Calculated properties

Calculations on TiV₂W in Fm3̄m (face: (1 1 0)) with r²SCAN yield a surface energy γ of the (110) face with its energetically favored termination of 2.32 J m-2.